First-principles data

Compound & Symmetry & System & Method & Remark & Result \\
\hline
bare monoclinic HfO2(-111) & - & top Hf atom (originally bonded to 6 O) carrying 2 dmae (the surface has 2 H on its O atoms; dmae = 2-dimethylaminoethoxide), 1.31 nm² cell & r2SCAN+rVV10 & a state may be metastable; crowded by its periodic images & Bader partial charge on the hafnium atom 2.75 e; overall QTAIM (Bader) charge of the ligands -1.27 e; Δz of the Hf atom (positive outward) 0.14 Å; minimum Hf-surface bond length 2.11 Å; number of bonds still linking the Hf atom to the surface 5 \\
clean Si(100)-p(2×2) with buckled dimers & - & one impact of a neutral 15 eV Ar atom, incident along the normal, on a line that passes 1.79 Å from Si at the top and 0.84 Å from Si 1.4 Å below the top, slab at 0 K & r2SCAN molecular dynamics & one trajectory, not a mean & peak depth of the impinging Ar relative to the slab's highest atom (negative on the vacuum side) 0.73 Å; closest approach d_min of the incident particle to any Si atom 1.97 Å; max. recoil energy (target Si atoms) 1.63 eV \\
isolated neutral N–Ne atom pair & - & b = 0 trajectory on the lowest electronic state found, as a function of relative translational energy & scalar-relativistic PBE0 & not checked against measurements & distance of closest approach r_0 at E = 1000 eV 0.2639 Å; distance of closest approach r_0 at E = 3000 eV 0.1446 Å \\
reduced-density amorphous InGaZnO4 (ρ = 5.24 g cm⁻³) & - & In atom (neighbours O at 2.08, 2.08, 2.23, 2.40 and 2.47 Å; nearest metal Zn at 2.98 Å; 3.77 Å from the defect) at an O vacancy holding one H (charge 0; as H on metal; the missing O was bonded to 2 Ga and 1 Zn; nearest metals Ga at 1.7 Å, Ga at 1.8 Å, Zn at 3.1 Å, Zn at 3.4 Å and In at 3.8 Å) & HSE06 on r2SCAN geometries & not checked against measurements; a learned potential made the glass; this method's Ga and In couplings were 30 to 70% too small in two measured radicals; the isotropic part lacks core polarization; this form is never the stable one in HSE06 & a_iso(¹¹⁵In) 963 MHz; ¹¹⁵In A-tensor principal value (smallest by absolute value) 918 MHz; ¹¹⁵In hyperfine interaction along the principal axis of second-strongest coupling 924 MHz; A_max(¹¹⁵In) (hyperfine principal value of largest magnitude) 1046 MHz \\
aqueous cleavage of the B-O bond of [B(OH)2F-OSiH3]⁻ (a cluster model of borosilicate glass) by water & - & 3 further explicit waters, in pure water, dissociative path & ωB97M-V/C-PCM//B3LYP-D4 & this method missed its lab check; the change with temperature is unreliable & log10 of the per-bond transition state theory rate in s⁻¹ at 80 °C in pure H2O 3.5; log10 of the per-bond transition state theory rate in s⁻¹ at 160 °C in pure H2O 3.8 \\
CoCp(CO)2 adsorbed on bare α-quartz SiO2(0001), closed by siloxane bridges & - & coverage 0.70 per nm², intact & rev-vdW-DF2//r2SCAN+rVV10 & not checked against measurements & adsorption energy E_ads (negative = exothermic) -0.44 eV \\
ruthenium (Ru) & P63/mmc & close-packed step edges (alternating A/B) on the (0001) face, unreconstructed monatomic steps, vicinal (0 1 -1 12) surface, terrace width 14.0 Å, averaged over the two alternating steps & DFT-PBEsol & - & reduction in step energy per period due to relaxation 119 meV; broken-bond count per step-edge repeat length (terrace contribution subtracted, neighbour cut-off 3.15 Å) 2; translational period parallel to the ledge 2.69 Å; height of the surface step 2.12 Å \\
the gas-phase reaction Zr(NMe2)3(OiPr) → Zr(NMe2)3(OH) + propene & - & - & transition-state theory on ωB97M-V//PBE0-D3(BJ) & not checked against measurements & decadic logarithm of k∞ in s⁻¹ at a temperature of 200 °C -16.9; decadic logarithm of k∞ in s⁻¹ at a temperature of 300 °C -11.6; decadic logarithm of k∞ in s⁻¹ at a temperature of 400 °C -7.8 \\
amorphous oxide of In and Zn in the atomic ratio 1:1 & - & Zn atom (neighbours O at 1.96, 1.97 and 2.14 Å; H at 1.63 Å; nearest metal Zn at 2.90 Å; 1.63 Å from the defect) at interstitial H (charge -1; as H on metal; nearest metals Zn at 1.6 Å, Zn at 1.8 Å, In at 2.6 Å, In at 2.8 Å and Zn at 3.2 Å) & LAK ΔSCF on r2SCAN geometries & not checked against measurements; a learned potential made the glass; usually not the lowest form at this charge; includes a lasting rearrangement of the glass; without the cell's charged background, about 0.2 eV higher per unit of positive charge & zinc 2p core-level binding energy minus its mean value in the film without defects 0.24 eV \\
4H-silicon carbide & - & carbon self-interstitial (C_i), 4H polytype, charge state -1, S = 1/2, approximately Cs symmetry & PBEsol on HSE06 geometries & - & sum of C atomic spin populations 0.81 electrons; sum of Si atomic spin populations 0.19 electrons \\
Hf-for-S substitution in a freestanding 1T-phase HfS2 monolayer & - & - & rev-vdW-DF2 & not checked against measurements & formation energy when neutral (from hcp Hf and α-S) 4.86 eV; energy of formation when neutral, hafnium-rich environment 2.51 eV; energy of formation when neutral, sulfur-rich environment 9.58 eV \\
the gas-phase reaction Al(CH3CH(CH3)O)(CH3)2 + Si(NH2)4 → Al(NHSi(NH2)3)(CH3CH(CH3)O)(CH3) + CH4 & - & second reactant: a molecular model of an amino group; surface modeled: silicon nitride & ωB97X-D3(BJ) & - & interatomic distance R(H-C) of the newly created bond in the second product 1.10 Å; Mayer bond order of the new H-C bond in the second product 1.00 \\
D022 niobium trialuminide & - & - & optB88-vdW//rev-vdW-DF2 & - & Δ_fH at T = 298 K within the harmonic approximation -0.418 eV per atom \\
W & Im-3m & in biaxial tension in (111), equal strains in the plane, free along its normal & DFT-r2SCAN & past the first instability in r2SCAN & minimum acoustic tensor eigenvalue ρv² under 12% biaxial strain 35.8 GPa; minimum acoustic tensor eigenvalue ρv² under 14% biaxial strain 27.0 GPa; minimum acoustic tensor eigenvalue ρv² under 16% biaxial strain 20.3 GPa \\
reaction Mo(CO)6* + O* → Mo(CO)5* + CO2* on the Mo(110) surface & - & - & rev-vdW-DF2 & this method puts whole depositions too far uphill & surface reaction energy ΔE, each adsorbate in its own cell 0.27 eV \\
tungsten disilicide (WSi2) & I4/mmm & isolated 0.91 nm thick (110) slab, [1-10] transport, 4 ML slab, 300 K & DFT-r2SCAN & not checked against measurements & ballistic conductance per unit width for a Fermi level shift of -0.2 eV 7.47 G₀/nm; ballistic conductance per unit width for a Fermi level shift of -0.1 eV 7.24 G₀/nm; ballistic conductance per unit width for a Fermi level shift of +0.1 eV 5.80 G₀/nm; ballistic conductance per unit width for a Fermi level shift of +0.2 eV 4.51 G₀/nm \\
isolated neutral Mo–Ag atom pair & - & b = 0 trajectory on the lowest electronic state found, as a function of relative translational energy & scalar-relativistic ωB97M-V & not checked against measurements & distance of closest approach r_0 at E = 1000 eV 0.692 Å; distance of closest approach r_0 at E = 3000 eV 0.4912 Å \\
carbon-bridged OSG (SiCOH) with bridging CH2:O = 1:3 (model Si32C16O48H32) & - & reaction Si-O + HCl → Si-Cl + H-O of one molecule with one Si-O bond, representative scissile bond of 1.63 Å, attacked Si center bearing 3 O and 1 C, departing O 2-fold coordinated by Si with a bond angle of 140° & PBE0-D3(BJ) on r2SCAN+rVV10 geometries & the same calculation in r2SCAN+rVV10 missed its lab check on reaction energies; the glass is a bond-switching model; the attacked bond doesn't fully break & net reaction energy E_rxn (reference: molecule in vacuum and empty glass matrix, negative values favorable) 1.03 eV \\
isolated neutral Cr–Os atom pair & - & lowest state found, referenced to the free atoms & scalar-relativistic CCSD(T) & not checked against measurements & potential energy of interaction with the atoms 0.9 Å apart 219.7 eV \\
perovskite SrHfO3 with 1 Ga for Hf and 1 interstitial H in 8 formula units & - & lowest arrangement found, stress-free, space group P1, pseudocubic axes a ≤ b ≤ c & PBEsol on r2SCAN+rVV10 geometries & not checked against measurements & avg. Ga Born effective charge (BEC, aa component) 3.72 e; mean Born effective charge Z*_bb of Ga 3.82 e; Born effective charge along c averaged over all Ga ions 3.45 e; avg. O Born effective charge (BEC, aa component) -2.68 e; mean Born effective charge Z*_bb of O -2.66 e; Born effective charge along c averaged over all O ions -2.64 e \\
amorphous Al2O3 with 7.2 F atoms/nm² & - & intact adsorbed H2O, coverage 0.90 × 10¹⁴ cm⁻² & r2SCAN on r2SCAN+rVV10 geometries & one small patch, and a learned potential made the glass; the surface is metastable, as it has a lower form; a bond of the surface opens & vacuum level with the adsorbate relative to that of the adsorbate-free surface -0.50 eV \\
H-terminated Ge(100)-(2×1) (one H per dimer atom) & - & band of the Ge-H stretch of GeH bonded to three Ge (8 modes per cell), slab model with a cell area of 1.3 nm² & r2SCAN+rVV10 & - & lower end of the band's harmonic frequency range 2051 1/cm; harmonic wavenumber of the highest mode in the band 2071 1/cm; harmonic frequency ω seen with the IR field perpendicular to the surface plane 2071 1/cm; harmonic IR band position for light polarized parallel to the surface 2055 1/cm \\
In2O3(111) (bixbyite, hydroxylated, 3.4 bridging OH/nm²) & - & band of the O-H stretch of OH bonded to two In (one mode per cell) at the reacting site before the step O-H* + SiMe3(NMe2) → O-SiMe3* + HNMe2, slab model with a cell area of 1.8 nm² & DFT-PBEsol & not checked against measurements & absolute IR intensity A per cell (E-field perpendicular to the surface) 14 km/mol \\
NiSi2 & - & B step (close-packed, with a triangular microfacet) on the (111) surface, fluorite structure, unreconstructed, terrace ending in a whole Si-Ni-Si layer, one layer high, from the vicinal (110) surface with terraces 4.4 Å wide, lowest-energy edge termination in PBEsol at midway chemical potentials, whose least coordinated atom is Ni with 6 neighbours, stoichiometric & DFT-PBEsol & such dipoles came out smaller than the few measured ones & step-induced dipole moment μ per edge repeat (μ > 0 lowers the work function) -0.047 D \\
polar orthorhombic Hf0.5Zr0.5O2(001) thin film (space group Pca2_1) with tungsten (001) top and bottom electrodes shorted together & - & 8 cation planes thick, ordered alloy, bcc W strained to fit the film, abrupt single-domain model, polarization counted from cubic fluorite, at the interface that the polarization points away from & r2SCAN+rVV10 & not checked against measurements; the electrode is strained by up to 5.2% & areal density of contacts between zirconium in the film and tungsten in the electrode 7.6 per nm²; shortest Zr(film)–W(electrode) distance 3.04 Å; interatomic distance averaged over Zr(film)···W(electrode) contacts 3.28 Å \\
gas-phase reaction GaCl2(OH) → GaCl(OH) + Cl & - & - & PBE0-D3(BJ) & - & length of the Ga-Cl bond to the dissociating ligand before dissociation 2.114 Å; total Wiberg-Mayer bond order to the leaving ligand 0.97; relaxed force constant of the dissociating bond 257 N/m; QTAIM charge of the leaving ligand in the reactant -0.57 e; vertical bond dissociation energy, electronic energy only 412 kJ/mol \\
nitrogen-on-oxygen substitutional defect in amorphous indium-gallium-zinc oxide (In:Ga:Zn molar ratio of 3:2:1) & - & mean over 3 sites with 2 In + 1 Ga + 1 Zn around the replaced O & DFT-HSE06 & a learned potential made the glass; not checked against measurements, and a related check on crystals missed; a single hole may be bound too weakly & (0/-) level's depth below the conduction band minimum 0.97 eV; (0/-) level relative to the valence band maximum 1.46 eV \\
GaN & P63mc & ordered alloy with Al on 1 of 6 Ga sites, wurtzite structure, neutral Ga5AlN6 cell of symmetry P31m, in shear on (10-10) along [-12-10], other stresses relaxed & DFT-r2SCAN & - & shear force per unit deformed area at 1.4% shear strain 1.64 GPa; shear force per unit deformed area at 3.5% shear strain 4.08 GPa; shear force per unit deformed area at 7% shear strain 8.00 GPa; shear force per unit deformed area at 10.5% shear strain 11.6 GPa; shear force per unit deformed area at 14% shear strain 14.8 GPa; shear force per unit deformed area at 17.5% shear strain 17.4 GPa \\
the fcc Ir(111) / 4 atomic planes of rock-salt TiN(001) / fcc Ir(111) junction & - & listed from the bottom up, matched at 16:11:16 surface cells, strained by up to 2.4%, each crystal's close-packed rows turned from the last one's by 4° then 4°, the two leads aligned & DFT-r2SCAN & an idealized interface; a lower structure may exist & interlayer distance from the TiN to the overlying Ir 1.93 Å; min. N-Ir interatomic distance, TiN/Ir (top interface) 2.00 Å; min. Ti-Ir interatomic distance, TiN/Ir (top interface) 2.66 Å \\
niobium arsenide (NbAs) & I41md & [1-10](001) slip, d = 1.97 Å between the atomic planes on either side of the cut & PBEsol on r2SCAN geometries & not checked against measurements & unstable stacking energy, atoms relaxed laterally as well as along the fault normal 1525 mJ/m² \\
amorphous Si3N4, surface groups: 4.3 NH2/nm² + 4.3 NH/nm² & - & reaction N-H* + HfCl4 → N-HfCl3* + HCl at a full inhibitor layer of butanoic acid (bound by nPrCOOH + NH2* → C4H7O2* + NH3; 4.3 per nm²), supercell area 1.16 nm², p_gas = 10 Pa & transition-state theory on ωB97M-V//r2SCAN+rVV10 & not checked against measurements; from a constrained structure, not a true saddle; its edge-sharing tetrahedra may be unusually reactive; one patch of a glass that a learned potential made; the slab has a lower form; the true top may be higher; with estimated vibrations & Arrhenius activation energy of the surface reaction starting from the adsorbed state at 250 °C 1.59 eV; log10[k(250 °C)/s⁻¹] for the adsorbed precursor state reacting -2.2; log10 of the fraction of impinging molecules that react at 250 °C -7.3 \\
isolated MgO(100) slab of 8 cation planes built from the B1 (Fm-3m) phase & - & 2 by 2 cell, each surface having taken up 5 H2O for every 35 Å² & one-shot HSE06 on r2SCAN+rVV10 orbitals and geometries & not checked against measurements & energy relative to the bulk rock salt (Fm-3m) phase and free H2O at 0 K -91.2 meV per cation \\